DFT results

## beta-Si3N4, Si self-interstitial, charge -1, spin 1/2, about Cs symmetry, nucleus: N with 3 Si at 1.74 to 1.76 Å, 3.07 Å from the atom with the most spin, mean of 2 alike
HSE06 results
¹⁴N principal hyperfine coupling constant (smallest in magnitude): 2.71 MHz
¹⁴N principal hyperfine coupling constant (middle by magnitude): 2.74 MHz
principal ¹⁴N hyperfine coupling constant of largest magnitude: 5.38 MHz
core-polarization contribution to the ¹⁴N isotropic hyperfine coupling constant: -0.73 MHz